## In3Ga3Se4Te2, isolated sheet
r2SCAN results
ΔEf: -0.56 eV per atom